Simulation summary

r²SCAN run on NbCuO3 (P2_1/c), 300 K finished: κL along a in a single 100 nm grain = 3.2 W/m-K, intragrain lattice thermal conductivity along b for a grain size of 100 nm = 3.0 W/m-K, c-axis lattice thermal conductivity of a single 100 nm grain = 2.4 W/m-K
r²SCAN run on Ta5N6 (P6_3/mcm) finished: percent expansion of the a axis for 1% volume expansion = 0.33, linear strain along c (%) per 1% increase in volume = 0.33